First-principles data

formula  functional  remark  ΔE_seg (reference: same defect in bulk RhAl, negative = segregation favored) [eV]
diffusion of the interstitial F along the Σ5 (310)[001] symmetric tilt grain boundary in CsCl-type RhAl  RPBE  not checked against measurements  -2.82